DFT results

1. Mg3Pb3S4Se2 (Cm): DFT (PBEsol) m_e* 0.29 m_0
2. OsSnO (Pmn21), (001) plane strained biaxially by +2.4%, remaining dimensions unchanged: DFT (PBEsol) (remark: doubtful: the gap is so narrow that the bands may be inverted) m_e* 0.68 m_0